Calculated properties

Al(C₂H₅)I₂* → Al(C₂H₅)I* + I* on the Al-terminated θ-CuAl₂(001) surface by rev-vdW-DF2 -> d_TS(Al-I), breaking bond 3.51 Å, magnitude of the TS imaginary frequency with the slab atoms held fixed 53 cm-1, Bader charge on the adsorbate in the transition state (net) -1.14 e, ZPE correction to the forward barrier -0.02 eV
Σ11 (77-1)/(-5-57)[1-10] asymmetric tilt grain boundary in rock-salt MgO by DFT-HSE06 (remark: not checked against measurements) -> GBE (grain boundary energy) 2.409 J m⁻²
amorphous InZnO_x (In/Zn = 1/5), O atom (bonded to 4 Zn; 2.95 Å from the defect) at an O vacancy holding one H (charge +1; as H on metal; the missing O was bonded to 1 In and 3 Zn; nearest metals Zn at 1.9 Å, Zn at 2.0 Å, In at 2.4 Å, Zn at 2.8 Å and Zn at 3.1 Å) by DFT-r2SCAN (remark: not checked against measurements; a learned potential made the glass; without the cell's charged background, about 0.2 eV higher per unit of positive charge; with the core hole its sign may differ) -> initial-state ΔBE(O 1s) vs. the O mean in the defect-free film -0.13 eV, defect-induced initial-state shift in the O 1s binding energy of the same atom 0.13 eV
SiH₂F₂(ads) → SiHF₂(ads) + H(ads) on NiSi(111) with mixed Ni/Si termination by harmonic transition-state theory on RPBE//rev-vdW-DF2 -> lg(k_rev/s⁻¹) at 300 °C, site-normalised, unit coverages -0.1, log₁₀ of the surface reaction probability per collision from the gas phase at 300 °C -7.9
2H-MoS₂, W replacing Mo, μ_i = μ_i(pure element) for every species by rev-vdW-DF2 with HSE06 band edges (remark: not checked against measurements) -> formation energy (E_F = E_g/2) 0.18 eV, q minimizing the formation energy E_f(q) at E_F = E_g/2 above the VBM 0.00 e
wurtzite Al₀.₇₅Sc₀.₂₅N with Be on 8.33% of the cation sites and O on 8.33% of the anion sites, fully relaxed, single Al₃₂Sc₁₂Be₄N₄₄O₄ SQS by DFT-PBEsol (remark: the same calculation in r2SCAN+rVV10 missed its lab check) -> square of the thickness-mode electromechanical coupling factor k_t 21.1 %
argon–nickel neutral-atom pair in isolation, spin treatment: unrestricted, state: lowest found by scalar-relativistic r2SCAN -> excess of α over β electrons at an interatomic distance of 0.5 Å 0.00, excess of α over β electrons at an interatomic distance of 0.6 Å 0.00, excess of α over β electrons at an interatomic distance of 0.7 Å 0.00, excess of α over β electrons at an interatomic distance of 0.8 Å 0.00, excess of α over β electrons at an interatomic distance of 0.9 Å 0.00, excess of α over β electrons at an interatomic distance of 1 Å 0.00
AlNi (Pm3̄m, no. 221), freestanding [110]-oriented nanowire, 0.86 nm in diameter,, wire stoichiometry Al₁₀Ni₁₀, 20 atoms in the 1D unit cell by DFT-r2SCAN -> DOS at E_F 0.609 states/(eV atom)
H-saturated 4H-SiC(0001) with single-bilayer steps, reaction SiH4(g) + H* → SiH3* + H2(g) (exchange with a surface group; the molecule's Si atom gives one of its own H atoms to the leaving group, and takes the surface's) at a surface C atom at a step's edge, 2.62 nm² surface cell by rev-vdW-DF2//r2SCAN+rVV10 (remark: not checked against measurements; a higher saddle may lie on the way; the saddle covers only a later part of the step) -> barrier height referenced to the adsorbed state 3.07 eV, E_TS relative to separated reactants 2.85 eV, reverse barrier from the adsorbed products 2.53 eV, overall energy barrier including desorption (largest rise from any state to a later one) 3.07 eV
Si, Zn at a substitutional site, energetically preferred configuration in each charge state by DFT-r2SCAN -> ΔV_rel (q = -2, E_F = E_V) 1.0 Å³, V_rel (q = -2, E_F = CBM) 6.7 Å³, rate of change of the formation energy with equibiaxial tensile strain in (001), charge -2, Fermi level at the top of the valence band -8 meV/%, rate of change of formation energy with axial tensile strain, stress applied along [110] only, charge -2, electron chemical potential at the valence band maximum -4 meV/%
InGaZnO₄ with an amorphous structure, 24 Ga atoms, non-defective cell, melt-quench realization 6 by DFT-r2SCAN (remark: not checked against measurements; a learned potential made the glass) -> rms deviation of per-atom initial-state Ga 1s shifts from their mean 0.20 eV, minimum initial-state ΔBE(Ga 1s) referenced to the average BE -0.54 eV, highest initial-state Ga 1s core-level shift (CLS) with respect to the atoms' mean binding energy 0.32 eV
amorphous In-Ga-Zn-O (In:Ga:Zn = 2:3:1), In atom (bonded to 6 O; to 5 O without the defect; 3.72 Å from the defect) at an O vacancy holding one H (charge -1; as H on metal; the missing O was bonded to 1 In and 2 Ga; nearest metals Ga at 1.6 Å, Ga at 2.2 Å, In at 2.5 Å, Ga at 2.7 Å and Ga at 3.5 Å) by DFT-r2SCAN (remark: not checked against measurements; a learned potential made the glass; it may ionize in a larger cell; metals trap two of the electrons, and in HSE06 such forms are almost never as stable as charge +1; without the cell's charged background, about 0.2 eV higher per unit of positive charge; with the core hole its sign may differ) -> initial-state ΔBE(In 1s) vs. the In mean in the defect-free film 0.35 eV, defect-induced initial-state shift in the In 1s binding energy of the same atom -0.11 eV
amorphous gallium zinc oxide (Ga:Zn = 1:5) with self-trapped holes forming a peroxide defect of charge +2, localized within a few Å of a VBM O site, initial d(O–Zn) = 1.91, 1.92, 2.06, 2.08 Å by HSE06 (relaxed in HSE06) (remark: a learned potential made the glass; not checked against measurements, and a related check on crystals missed; one site in one model) -> E_c − ε(+2/0) 2.12 eV, ε(+2/0) − E_v 0.42 eV
gaseous Ru(C6H6), name: (benzene)ruthenium by ωB97M-V without VV10//ωB97X-D3(BJ) -> permanent dipole moment (PDM) 0.61 D
MoPt₂ (Immm, no. 71) by r2SCAN+SOC (remark: not checked against measurements; the lattice has imaginary phonons at 295 K in one or more functionals) -> ballistic-limit conductance per cross-sectional area, current crossing the (001) plane 0.538 ×10¹⁵ S/m², ballistic-limit conductance per cross-sectional area, current crossing the (100) plane 1.18 ×10¹⁵ S/m², ballistic-limit conductance per cross-sectional area, current crossing the (010) plane 0.715 ×10¹⁵ S/m², ballistic-limit conductance per cross-sectional area, current crossing the (110) plane 1.04 ×10¹⁵ S/m², ballistic-limit conductance per cross-sectional area, current crossing the (101) plane 1.14 ×10¹⁵ S/m², ballistic-limit conductance per cross-sectional area, current crossing the (011) plane 0.683 ×10¹⁵ S/m²
splitting of chemisorbed AlF₃ into adsorbed AlF₂ and a fluorine adatom on Al-terminated Al₃Ti(110) by rev-vdW-DF2 (remark: this method missed its lab check) -> E_TS − E_IS, with the adsorbed reactant as initial state 0.67 eV, energy of the activated complex relative to the reactant in the gas phase -1.47 eV
pair of bare W(110) and, as its reference, amorphous HfO₂ with 6.7 OH/nm², initial uptake of MoO2Cl2 after the inhibitor butanal (100 Pa; a layer with a one-molecule gap in each cell wherever it stays), precursor supplied at 10 Pa by transition-state theory on r2SCAN+rVV10 (no better than guessing on published processes) (remark: this method missed its lab check on sticking probabilities; first steps on ideal surfaces, not a film's selectivity; one patch of a glass that a learned potential made; this approach missed its lab check on selectivity; uptake on HfO2 is rough; uptake on W(110) may be too high) -> log10 of the ratio of the uptake rate on W(110) to that on HfO₂ at 250 °C 0.0, log10 of the ratio of the uptake rate on W(110) to that on HfO₂ at 400 °C 0.0, log10 of the ratio of the uptake rate on W(110) to that on HfO₂ at 550 °C 0.0
Si0.5Ge0.5(100)-(2×1), with one Cl on each dimer atom, etch step Cl2(g) → Cl (near the surface, with no covalent bond to it) + Cl (on a further Si), with none of the surface's bonds parted (the first reaction of Cl2 near the Si-Si back bond of (*Si)SiCl3; once the site has reacted with 2 Cl2), 1.22 nm² cell by rev-vdW-DF2//r2SCAN+rVV10 (remark: not checked against measurements; includes the strain of a crowded layer; one random arrangement of the alloy) -> energy of adsorption before the reaction step (negative if bound) -0.19 eV, ΔE_rxn (separated reactants → product) 0.73 eV
gaseous RuF2Cl2, name: dichlorodifluororuthenium by binary-encounter-Bethe (BEB) theory on Hartree-Fock orbitals with an ωB97M-V threshold (remark: not checked against measurements; Hartree-Fock's electronic state may differ from DFT's; a ground state's spin is unsure) -> maximum total electron-impact ionization cross section 11.2 Å², position of the maximum in the electron ionisation cross-section 92 eV
amorphous HfF4, reaction Hf* + NH3(g) → Hf(NH3)* at a top Hf atom (originally bonded to 6 F), 1.39 nm² cell by ωB97M-V//r2SCAN+rVV10 (remark: not checked against measurements; one site of one small amorphous model) -> reaction energy of ligand uptake -1.72 eV
gaseous ReI5⁺, quartet, rearranged, cation of: rhenium pentaiodide by ωB97X-D3(BJ) (remark: a ground state's spin is unsure) -> zero-point energy 0.100 eV, lowest harmonic vibrational wavenumber 30 cm-1, highest harmonic frequency ω_max 266 cm-1
heavily niobium-doped SnO₂ (P42/mnm) with 2.08% tin-site substitution (5.7×10²⁰ cm⁻³), neutral dopants in a periodic supercell, undoped r2SCAN lattice parameters, without SOC by TASK on r2SCAN geometries (remark: the same calculation in HSE06 missed its lab check; dopant states pin the Fermi level, so the carrier count is an estimate) -> Burstein–Moss shift of the undoped host at the same electron concentration in the rigid-band approximation 0.779 eV, optical mass m_opt of the unperturbed host bands filled to the same electron concentration 0.337 m0, unscreened plasma frequency ħω_p (rigid-band model of the undoped host, same electron density) 1.28 eV
the gas-phase dissociation Mo(CO)4(PMe3) → Mo(CO)4 + PMe3 by B2GP-PLYP-D3(BJ)//ωB97X-D3(BJ) (remark: not checked against measurements) -> BDE at 0 K 2.11 eV
clean Ru(0001) vs. SiOCH modelled as methylated a-SiO₂ with 2.8 Si-CH₃/nm² and 1.4 OH/nm², initial uptake of (2,4-dimethylpentadienyl)(ethylcyclopentadienyl)ruthenium after the inhibitor butylphosphonic acid (100 Pa; a layer with a one-molecule gap in each cell wherever it stays, which leaves SiOCH with none), precursor supplied at 10 Pa by transition-state theory on r2SCAN+rVV10 (no better than guessing on published processes) (remark: this method missed its lab check on sticking probabilities; first steps on ideal surfaces, not a film's selectivity; one patch of a glass that a learned potential made; the limits are for a further step that takes 1 s or no time; the slab may have a lower form; this approach missed its lab check on selectivity; uptake on Ru(0001) is rough; uptake on SiOCH may be too low) -> minimum log10 ratio of the uptake rate on Ru(0001) to that on SiOCH at 150 °C -23.6, upper limit of the common logarithm of the uptake rate on Ru(0001) divided by that on SiOCH, 150 °C -22.1